Task: estimate the DFT (r2SCAN) result for Li12Cd6In (R-3).
Answer: V/N 18.5 Å³/atom